Calculated properties

| Formula | Case | Method | Remark | Result |
|---|---|---|---|---|
| O₃ on the Rh(211) surface at a hexafluoroacetylacetonate precoverage of 1.7 nm⁻² | 1.78 nm² cell, hfac: hexafluoroacetylacetonate | RPBE//rev-vdW-DF2 | the same calculation in rev-vdW-DF2 missed its lab check on clean surfaces; it may split as it lands; the layer has a lower arrangement that the search missed; the search may have missed a lower arrangement of the layer | adsorption energy E_ads (negative = bound) -2.31 eV |
| CH₃OH on (CH₃)₃CN-precovered Mo(110) (2.9 (CH₃)₃CN/nm²) | 1.75 nm² surface supercell | r2SCAN+rVV10//rev-vdW-DF2 | the same calculation in rev-vdW-DF2 missed its lab check on clean surfaces | adsorption energy E_ads (negative = bound) -0.57 eV |
| NO/Ru(0001) (methylcyclopentadienyl precoverage 1.9 nm⁻²) | 1.59 nm² surface supercell | rev-vdW-DF2 | this method missed its lab check on clean surfaces | adsorption energy E_ads (negative = bound) -3.02 eV |
| CH3Cl adsorbed on Al/Ru-terminated RuAl(110) | - | RPBE//rev-vdW-DF2 | the same calculation in rev-vdW-DF2 missed its lab check | adsorption energy E_ads (negative = bound) -0.09 eV; formation energy taking CH₄(g), HCl(g) and H₂(g) as reference states 0.84 eV |
| Pt(MeCp)Me3 adsorbed on aminated monoclinic HfO2(001), with 3.8 bridging NH2 and 3.8 bridging OH per nm² | coverage 0.95 per nm², intact | ωB97M-V//r2SCAN+rVV10 | not checked against measurements; the surface is metastable, as it has a lower form | adsorption energy (negative if bound) -0.79 eV |